Computed values

## reaction AlH(Cp)* → AlH* + (Cp)* on Al-terminated D023-ZrAl3(110)
r²SCAN+rVV10//rev-vdW-DF2 results
remark: the same calculation in rev-vdW-DF2 missed its lab check
activation energy from the adsorbed reactant: 0.51 eV

## RuCl2(CO)3* → RuCl(CO)3* + Cl* over Al-terminated RuAl(100) in the presence of 5.6 CH3 per nm², 1.07 nm² cell
r²SCAN+rVV10//rev-vdW-DF2 results
remark: the same calculation in rev-vdW-DF2 missed its lab check on clean surfaces' barriers; the layer rearranges into a higher form than its reference, and a lower one may exist
activation energy from the adsorbed reactant: 0.60 eV

## N2H4* → NH2NH* + H* on Ir(111) with 2.5 nm⁻² of preadsorbed N,N'-dimethylacetamidinate, 1.61 nm² cell, Me-amd: N,N'-dimethylacetamidinate
rev-vdW-DF2 results
remark: this method missed its lab check on clean surfaces' barriers
activation energy from the adsorbed reactant: 0.71 eV
reverse barrier referenced to the products adsorbed separately: 0.91 eV

## N2H4* → NH2NH* + H* on Mo(110) already carrying 12.5 × 10¹⁴ CO/cm², 1.12 nm² cell
optB88-vdW//rev-vdW-DF2 results
remark: the same calculation in rev-vdW-DF2 missed its lab check on clean surfaces' barriers
activation energy from the adsorbed reactant: 1.36 eV
reverse barrier referenced to the products adsorbed separately: 1.83 eV
TS energy shift, covered minus clean surface, gas-referenced: 1.00 eV

## CHCHO(ads) → CHCO(ads) + H(ads) on the Rh(100) surface
rev-vdW-DF2 results
remark: this method missed its lab check
activation energy from the adsorbed reactant: 0.63 eV

## reaction Ru(CH2CHCH2)2(cod)* → Ru(CH2CHCH2)2* + cod* on Ru(0001) precovered with 7.5 NH per nm², 1.59 nm² cell, cod: 1,5-cyclooctadiene
r²SCAN+rVV10//rev-vdW-DF2 results
remark: the same calculation in rev-vdW-DF2 missed its lab check on clean surfaces' barriers; the layer has a lower arrangement that the search missed
activation energy from the adsorbed reactant: 2.50 eV
E_TS relative to the gas-phase reactant: 1.42 eV

## reaction Co(acac)3* → Co(CH3C(O)CHC(CH2)O)(acac)2* + H* on Co/Si-terminated CoSi(100) precovered with 3.8 I per nm², 1.56 nm² cell, acac: acetylacetonate
optB88-vdW//rev-vdW-DF2 results
remark: the same calculation in rev-vdW-DF2 missed its lab check on clean surfaces' barriers; the search may have missed a lower arrangement of the layer
activation energy from the adsorbed reactant: 1.34 eV
TS energy shift, covered minus clean surface, gas-referenced: 1.19 eV

## reaction Si2Cl6* → 2 SiCl3* on Si-terminated C54-TiSi2(111) precovered with 8.8 CH3 per nm², 1.36 nm² cell
optB88-vdW//rev-vdW-DF2 results
remark: the same calculation in rev-vdW-DF2 missed its lab check on clean surfaces' barriers; the surface itself rearranges; the layer rearranges into a higher form than its reference, and a lower one may exist; may include a further rebuilding of the surface; only an estimate, as no saddle converged
activation energy from the adsorbed reactant: 4.80 eV
E_TS relative to the gas-phase reactant: 4.19 eV

## the reaction SiHCl3* → SiCl3* + H* on Si-terminated Mo3Si(110) precovered with 7.4 Br per nm², 1.35 nm² cell
optB88-vdW//rev-vdW-DF2 results
remark: the same calculation in rev-vdW-DF2 missed its lab check on clean surfaces' barriers; the layer rearranges into a higher form than its reference, and a lower one may exist; DFT didn't follow the whole path
activation energy from the adsorbed reactant: 1.43 eV
E_TS relative to the gas-phase reactant: 0.99 eV

## reaction Sc(N(CH3)2)3* → Sc(CH3NCH2)(N(CH3)2)2* + H* on Al/Sc-terminated Al3Sc(111) precovered with 6.9 CH3 per nm², 2.03 nm² cell
RPBE//rev-vdW-DF2 results
remark: the reactant is unbound in this method, so this means little
activation energy from the adsorbed reactant: 1.56 eV

## reaction Cu(CH3CH(CH2)CH3)* → Cu(CH3C(CH2)CH3)* + H* on Al/Cu-terminated θ-CuAl2(101)
RPBE//rev-vdW-DF2 results
remark: a bond is so stretched that an adsorbate may be little more than its pieces
activation energy from the adsorbed reactant: 0.89 eV

## reaction SiH3N(CH3)2* → N(CH3)2* + SiH3* on Ni/Si-terminated NiSi(111) precovered with 8.6 CO per nm², 1.16 nm² cell
rev-vdW-DF2 results
remark: this method missed its lab check on clean surfaces' barriers; the surface itself rearranges; the layer rearranges into a higher form than its reference, and a lower one may exist; only an estimate, as no saddle converged
activation energy from the adsorbed reactant: 2.48 eV
E_TS relative to the gas-phase reactant: 2.01 eV

## reaction SiH3Cl* → SiH2Cl* + H* on Si-terminated PtSi(011) (axes b < a < c) precovered with 5.1 F per nm², 1.58 nm² cell
RPBE//rev-vdW-DF2 results
remark: the reactant is unbound in this method, so this means little; the top lies below the separated reactants or products
activation energy from the adsorbed reactant: 0.65 eV

## SiH3N(CH3)2(ads) → SiH2N(CH3)2(ads) + H(ads) on WSi2(112) (tetragonal, Si termination, F precoverage 14.5 nm⁻²), 1.24 nm² cell
optB88-vdW//rev-vdW-DF2 results
remark: the same calculation in rev-vdW-DF2 missed its lab check on clean surfaces' barriers; the surface itself rearranges; the layer rearranges into a higher form than its reference, and a lower one may exist; the layer has a lower arrangement that the search missed; may include a further rebuilding of the surface
activation energy from the adsorbed reactant: 1.14 eV

## decomposition of chemisorbed or physisorbed HCHO to surface-bound HCO and H on Si/Ti-terminated Ti5Si3(0001)
RPBE//rev-vdW-DF2 results
remark: the program warned about an electronic state
activation energy from the adsorbed reactant: 0.98 eV
E_TS relative to the gas-phase reactant: -1.27 eV

## the reaction Al(C2H5)2* → Al(C2H5)* + C2H5* on Al-terminated Ni2Al3(10-11)
optB88-vdW//rev-vdW-DF2 results
remark: the same calculation in rev-vdW-DF2 missed its lab check; the saddle has no imaginary mode on a rigid slab
activation energy from the adsorbed reactant: 0.00 eV